compound  case  theory  remark  result
amorphous SiO2 with 4.1 F/nm²  etch step (*O)3SiF + Cl2(g) → (*O)2SiClF + *OCl (Cl2 breaking the Si-O back bond), four-coordinate silicon site, initial bond distances 1.56 Å to fluorine and 1.61, 1.62 and 1.63 Å to oxygen, 1.45 nm² cell  transition-state theory on rev-vdW-DF2//r²SCAN+rVV10  r2SCAN+rVV10 missed its lab check on barriers; a lower path may exist; a spin crossing wasn't calculated; one patch of a glass that a learned potential made; one site of one small amorphous model; the surface is metastable, as it has a lower form  log10 of the rate per vacant site in s⁻¹ for barrier crossing from the gas phase, 1 Torr and 25 °C -47.9; log10 of the rate per vacant site in s⁻¹ for barrier crossing from the gas phase, 1 Torr and 250 °C -26.3; log10 of the rate per vacant site in s⁻¹ for barrier crossing from the gas phase, 1 Torr and 600 °C -14.7; log10(k/s⁻¹) from the adsorbed state at 25 °C -42.5; log10(k/s⁻¹) from the adsorbed state at 250 °C -19.1; log10(k/s⁻¹) from the adsorbed state at 600 °C -6.7
clean (111) face of Y2O3 in the bixbyite structure  etch step CH3F(g) → CH3 (on 1 O) + F (on 3 Y) (CH3F breaking its C-F bond), A_cell = 1.94 nm²  transition-state theory on r²SCAN+rVV10  not checked against measurements  base-10 logarithm of the reaction rate in s⁻¹ per unoccupied site, starting from the gaseous reactant at 1 Torr and 250 °C -4.4; base-10 logarithm of the reaction rate in s⁻¹ per unoccupied site, starting from the gaseous reactant at 1 Torr and 600 °C -1.3; log10(k/s⁻¹) for barrier crossing from the adsorbed state at 25 °C -11.9; log10(k/s⁻¹) for barrier crossing from the adsorbed state at 250 °C -1.5; log10(k/s⁻¹) for barrier crossing from the adsorbed state at 600 °C 4.1
MgF2(110) surface  ligand transfer F* + BCl3 → Cl* + BFCl2, which hands Cl to a top Mg atom (originally bonded to 5 F; already with 1 Cl in place of as many F), 1.58 nm² slab cell  transition-state theory on ωB97M-V//r²SCAN+rVV10  r2SCAN+rVV10 missed its lab check on barriers; a lower path may exist; the products lie above the transition state  log10 of the rate per vacant site in s⁻¹ for barrier crossing from the gas phase, 1 Torr and 250 °C 1.0; log10 of the rate per vacant site in s⁻¹ for barrier crossing from the gas phase, 1 Torr and 350 °C 1.0; log10(k/s⁻¹) from the adsorbed state at 150 °C 0.8; log10(k/s⁻¹) from the adsorbed state at 250 °C 3.1; log10(k/s⁻¹) from the adsorbed state at 350 °C 4.7
H/Ge(001)-(2×1)  reaction Si3H8(g) + H* → Si2H5* + SiH4(g) (exchange with a surface group; the molecule's Si atom gives one of its own H atoms to the leaving group, and takes the surface's) at a surface Ge atom, in-plane supercell area 2.56 nm²  transition-state theory on RPBE//r²SCAN+rVV10  not checked against measurements  log₁₀ of the rate of crossing the barrier from the gas, per free site, in s⁻¹, at p = 1 Torr and T = 300 °C -16.0; log₁₀ of the rate of crossing the barrier from the gas, per free site, in s⁻¹, at p = 1 Torr and T = 400 °C -13.3; log₁₀ of the rate of crossing the barrier from the gas, per free site, in s⁻¹, at p = 1 Torr and T = 500 °C -11.4
H-terminated Si(111)  reaction Ga(CH3)3(g) + H* → Ga(CH3)2* + CH4(g) (exchange with a surface group; the two bonds swap partners) at a surface Si atom, in-plane supercell area 1.15 nm²  transition-state theory on ωB97M-V//r²SCAN+rVV10  not checked against measurements  log₁₀ of the rate of crossing the barrier from the gas, per free site, in s⁻¹, at p = 1 Torr and T = 400 °C -8.3; log₁₀ of the rate of crossing the barrier from the gas, per free site, in s⁻¹, at p = 1 Torr and T = 600 °C -6.3; log₁₀ of the rate of crossing the barrier from the gas, per free site, in s⁻¹, at p = 1 Torr and T = 800 °C -5.1; log₁₀ of the rate of crossing the barrier from the gas, per free site, in s⁻¹, at p = 1 Torr and T = 1000 °C -4.2; log10(k/s⁻¹) from the adsorbed state at 400 °C 0.9; log10(k/s⁻¹) from the adsorbed state at 600 °C 3.4
hydroxylated α-Al2O3(0001) (15.3 bridging OH nm⁻²)  reaction O-SiH2(NEt2)* + H2O → O-SiH2(OH)* + HNEt2 (co-reactant's ligand exchange; following O-H* + SiH2(NEt2)2 → O-SiH2(NEt2)* + HNEt2; the grafted Si is bonded to one O of the surface), A_cell = 1.37 nm²  transition-state theory on rev-vdW-DF2//r²SCAN+rVV10  r2SCAN+rVV10 missed its lab check on barriers; a higher saddle may lie on the way  base-10 logarithm of the forward reaction rate (s⁻¹ per vacant site) for the gaseous reactant at 1 Torr and 100 °C -13.2; base-10 logarithm of the forward reaction rate (s⁻¹ per vacant site) for the gaseous reactant at 1 Torr and 200 °C -10.0; base-10 logarithm of the forward reaction rate (s⁻¹ per vacant site) for the gaseous reactant at 1 Torr and 300 °C -7.9; base-10 logarithm of the forward reaction rate (s⁻¹ per vacant site) for the gaseous reactant at 1 Torr and 400 °C -6.4; log10(k/s⁻¹) from the adsorbed state at 100 °C -10.8; log10(k/s⁻¹) from the adsorbed state at 200 °C -6.0
clean GaAs(001)-c(4×4)β  reaction Sb(CH3)3(g) → Sb(CH3)2* + CH3* (dissociative adsorption) at the two atoms of one dimer (bare As and bare As), the dimer is the middle one of its block, 1.28 nm² cell  transition-state theory on r²SCAN+rVV10  this method missed its lab check on barriers; one fragment hasn't reached its own site  log₁₀ of the rate of crossing the barrier from the gas, per free site, in s⁻¹, at p = 1 Torr and T = 400 °C -11.4; log₁₀ of the rate of crossing the barrier from the gas, per free site, in s⁻¹, at p = 1 Torr and T = 550 °C -8.8; log₁₀ of the rate of crossing the barrier from the gas, per free site, in s⁻¹, at p = 1 Torr and T = 700 °C -7.0; log10(k/s⁻¹) from the adsorbed state at 400 °C -3.1; log10(k/s⁻¹) from the adsorbed state at 550 °C 0.0; log10(k/s⁻¹) from the adsorbed state at 700 °C 2.2
β-Si3N4(0001) terminated with 6.0 NH2 and 6.0 NH groups per nm²  reaction CoCp(CO)2 → Co(C5H5)(CO)* + CO (neutral ligand's displacement), in-plane supercell area 1.50 nm²  transition-state theory on HSE06-D3(BJ)//r²SCAN+rVV10  not checked against measurements; a spin crossing wasn't calculated; its electronic state is in doubt  log₁₀ of the rate of crossing the barrier from the gas, per free site, in s⁻¹, at p = 1 Torr and T = 100 °C -9.4; log₁₀ of the rate of crossing the barrier from the gas, per free site, in s⁻¹, at p = 1 Torr and T = 200 °C -7.3; log₁₀ of the rate of crossing the barrier from the gas, per free site, in s⁻¹, at p = 1 Torr and T = 300 °C -5.9; log₁₀ of the rate of crossing the barrier from the gas, per free site, in s⁻¹, at p = 1 Torr and T = 400 °C -4.9; log10(k/s⁻¹) from the adsorbed state at 100 °C -4.1; log10(k/s⁻¹) from the adsorbed state at 200 °C -0.5
fully Si–OH terminated 4H-SiC(0001) surface  reaction O-H* + WF6 → O-WF5* + HF (first ligand exchange), in-plane supercell area 0.98 nm²  transition-state theory on RPBE//r²SCAN+rVV10  r2SCAN+rVV10 missed its lab check on barriers; a lower path may exist; on the hexagonally stacked one of this polytype's two terraces  log₁₀ of the rate of crossing the barrier from the gas, per free site, in s⁻¹, at p = 1 Torr and T = 100 °C -27.3; log₁₀ of the rate of crossing the barrier from the gas, per free site, in s⁻¹, at p = 1 Torr and T = 200 °C -21.6; log₁₀ of the rate of crossing the barrier from the gas, per free site, in s⁻¹, at p = 1 Torr and T = 300 °C -17.8; log₁₀ of the rate of crossing the barrier from the gas, per free site, in s⁻¹, at p = 1 Torr and T = 400 °C -15.2
H/Ge(001)-(2×1)  reaction SnCl4(g) + H* → SnCl3* + HCl(g) (exchange with a surface group; the two bonds swap partners) at a surface Sn atom next to Ge, in-plane supercell area 2.56 nm²  transition-state theory on rev-vdW-DF2//r²SCAN+rVV10  not checked against measurements  log₁₀ of the rate of crossing the barrier from the gas, per free site, in s⁻¹, at p = 1 Torr and T = 300 °C -3.3; log₁₀ of the rate of crossing the barrier from the gas, per free site, in s⁻¹, at p = 1 Torr and T = 400 °C -2.5; log₁₀ of the rate of crossing the barrier from the gas, per free site, in s⁻¹, at p = 1 Torr and T = 500 °C -1.8; log10(k/s⁻¹) from the adsorbed state at 300 °C 5.3; log10(k/s⁻¹) from the adsorbed state at 400 °C 6.5; log10(k/s⁻¹) from the adsorbed state at 500 °C 7.4
otherwise H-covered Si0.75Ge0.25(001)-2×1  reaction Ge2H6(g) → GeH3* + GeH3* (dissociative adsorption) at the two atoms of one dimer (bare Si and bare Si), 2.41 nm² cell  transition-state theory on RPBE//r²SCAN+rVV10  r2SCAN+rVV10 missed its lab check on barriers; a lower path may exist; a structure isn't fully relaxed; one random arrangement of the alloy  log₁₀ of the rate of crossing the barrier from the gas, per free site, in s⁻¹, at p = 1 Torr and T = 400 °C -6.0; log₁₀ of the rate of crossing the barrier from the gas, per free site, in s⁻¹, at p = 1 Torr and T = 600 °C -4.0; log₁₀ of the rate of crossing the barrier from the gas, per free site, in s⁻¹, at p = 1 Torr and T = 800 °C -2.7; log₁₀ of the rate of crossing the barrier from the gas, per free site, in s⁻¹, at p = 1 Torr and T = 1000 °C -1.8
clean (110) surface of InP  etch step *In + *PH2 + HBr(g) → *In-Br + PH3(g) (HBr turning PH2 into PH3; once the site has reacted with 2 HBr), 1.47 nm² slab cell  transition-state theory on RPBE//r²SCAN+rVV10  not checked against measurements; a lower path may exist; the reference surface relaxed to a lower form  log10 of the rate per vacant site in s⁻¹ for barrier crossing from the gas phase, 1 Torr and 250 °C -0.6; log10 of the rate per vacant site in s⁻¹ for barrier crossing from the gas phase, 1 Torr and 600 °C 1.0
amorphous HfF4  ligand transfer F* + SiBr4 → Br* + SiFBr3, which hands Br to a top Hf atom (originally bonded to 6 F), 1.39 nm² cell  transition-state theory on RPBE//r²SCAN+rVV10  r2SCAN+rVV10 missed its lab check on barriers; one site of one small amorphous model  log10 of the rate per vacant site in s⁻¹ for barrier crossing from the gas phase, 1 Torr and 150 °C -16.0; log10 of the rate per vacant site in s⁻¹ for barrier crossing from the gas phase, 1 Torr and 250 °C -13.1; log10 of the rate per vacant site in s⁻¹ for barrier crossing from the gas phase, 1 Torr and 350 °C -11.0
hydroxylated rutile SnO2(110), with 4.7 terminal OH and 4.7 bridging OH per nm²  reaction O-GaEt2* + H2O → O-GaEt(OH)* + C2H6 (co-reactant's ligand exchange; following O-H* + GaEt3 → O-GaEt2* + C2H6; the grafted Ga is bonded to one O and one OH of the surface), 1.29 nm² cell  transition-state theory on HSE06-D3(BJ)//r²SCAN+rVV10  r2SCAN+rVV10 missed its lab check on barriers; sensitive to the slab's thickness  log₁₀ of the rate of crossing the barrier from the gas, per free site, in s⁻¹, at p = 1 Torr and T = 100 °C -5.2; log₁₀ of the rate of crossing the barrier from the gas, per free site, in s⁻¹, at p = 1 Torr and T = 200 °C -3.7; log₁₀ of the rate of crossing the barrier from the gas, per free site, in s⁻¹, at p = 1 Torr and T = 300 °C -2.7; log₁₀ of the rate of crossing the barrier from the gas, per free site, in s⁻¹, at p = 1 Torr and T = 400 °C -2.0; log10(k/s⁻¹) from the adsorbed state at 100 °C -3.6; log10(k/s⁻¹) from the adsorbed state at 200 °C -0.2
H-terminated InN(0001) apart from the reaction site  reaction H2O(g) + CH3* → OH* + CH4(g) (exchange with a surface group; the molecule's H atom bonds to the surface group's C atom, and the rest of the molecule stays on the surface) at a surface In atom, three out of four top-layer atoms carry H, as does an In next to the site, 1.30 nm² simulation cell  transition-state theory on HSE06-D3(BJ)//r²SCAN+rVV10  not checked against measurements  log₁₀ of the rate of crossing the barrier from the gas, per free site, in s⁻¹, at p = 1 Torr and T = 400 °C 3.9; log₁₀ of the rate of crossing the barrier from the gas, per free site, in s⁻¹, at p = 1 Torr and T = 550 °C 3.6; log₁₀ of the rate of crossing the barrier from the gas, per free site, in s⁻¹, at p = 1 Torr and T = 700 °C 3.4; log10(k/s⁻¹) from the adsorbed state at 400 °C 7.1; log10(k/s⁻¹) from the adsorbed state at 550 °C 8.1; log10(k/s⁻¹) from the adsorbed state at 700 °C 8.7
5-fold site on the GaF3(01-12) surface  ligand transfer F* + GeCl4 → Cl* + GeFCl3, which hands Cl to a top Ga atom (originally bonded to 5 F), 2.01 nm² slab cell  transition-state theory on ωB97M-V//r²SCAN+rVV10  r2SCAN+rVV10 missed its lab check on barriers; the products lie above the transition state  log10 of the rate per vacant site in s⁻¹ for barrier crossing from the gas phase, 1 Torr and 350 °C 3.9; log10(k/s⁻¹) from the adsorbed state at 150 °C 9.3; log10(k/s⁻¹) from the adsorbed state at 250 °C 9.7; log10(k/s⁻¹) from the adsorbed state at 350 °C 10.0